- bare Ir(111), ordered monolayer of the carboxylic acid C12H24O3 (R-COOH → RCOO* + ½ H2, R = 11-hydroxyundecyl), 5.24 molecules per nm², 1 per cell: optB88-vdW on rev-vdW-DF2 geometries (remark: not checked against measurements; noisy by about 0.05 eV) φ (uncoated substrate) 5.77 eV
- bare Al(111), ordered monolayer of the alkyne C6H10 (R-C≡CH → RCC* + ½ H2, R = butyl), 4.84 molecules per nm², 1 per cell: BEEF-vdW on rev-vdW-DF2 geometries (remark: not checked against measurements) φ (uncoated substrate) 4.32 eV
- bare Au(111), ordered monolayer of the sulfonic acid C8H18O3S (R-SO3H → RSO3* + ½ H2, R = octyl), 4.58 molecules per nm², 1 per cell: optB88-vdW on rev-vdW-DF2 geometries (remark: not checked against measurements; noisy by about 0.05 eV; without the herringbone reconstruction) φ (uncoated substrate) 5.46 eV
- clean titanium (0001) surface, ordered monolayer of the carboxylic acid C13H26O2 (R-COOH → RCOO* + ½ H2, R = dodecyl), 3.85 molecules per nm², 2 per cell: r2SCAN+rVV10 on rev-vdW-DF2 geometries (remark: not checked against measurements; r2SCAN+rVV10's magnetism here may be an artefact) φ (uncoated substrate) 4.62 eV
- clean molybdenum (110) surface, ordered monolayer of the carboxylic acid C7H5F9O2 (R-COOH → RCOO* + ½ H2, R = 1H,1H,2H,2H-perfluorohexyl), 2.86 molecules per nm², 1 per cell: r2SCAN+rVV10 on rev-vdW-DF2 geometries (remark: not checked against measurements) φ (uncoated substrate) 4.76 eV
- bare Pt(111), ordered monolayer of the phosphonic acid C6H2F5O3P (R-PO(OH)2 → RPO3H* + ½ H2, R = pentafluorophenyl), 3.75 molecules per nm², 2 per cell: optB88-vdW on rev-vdW-DF2 geometries (remark: not checked against measurements; noisy by about 0.05 eV) φ (uncoated substrate) 5.99 eV
- β-Mo2N, clean (001) surface, ordered monolayer of the thiol C8H18S (R-SH → RS* + ½ H2, R = octyl), 3.69 molecules per nm², 2 per cell: BEEF-vdW on rev-vdW-DF2 geometries (remark: not checked against measurements; r2SCAN+rVV10's magnetism here may be an artefact) φ (uncoated substrate) 4.06 eV
- clean niobium (110) surface, ordered monolayer of the carboxylic acid C5H10O2 (R-COOH → RCOO* + ½ H2, R = butyl), 4.34 molecules per nm², 1 per cell: r2SCAN+rVV10 on rev-vdW-DF2 geometries (remark: not checked against measurements) φ (uncoated substrate) 4.68 eV
- clean palladium (111) surface, ordered monolayer of the phosphonic acid C6H7O3P (R-PO(OH)2 → RPO3H* + ½ H2, R = phenyl), 4.36 molecules per nm², 2 per cell: BEEF-vdW on rev-vdW-DF2 geometries (remark: not checked against measurements; r2SCAN+rVV10's magnetism here may be an artefact) φ (uncoated substrate) 5.47 eV
- clean silver (111) surface, ordered monolayer of the phosphonic acid C12H27O3P (R-PO(OH)2 → RPO3* + H2, R = dodecyl), 3.97 molecules per nm², 2 per cell: optB88-vdW on rev-vdW-DF2 geometries (remark: not checked against measurements; noisy by about 0.05 eV) φ (uncoated substrate) 4.81 eV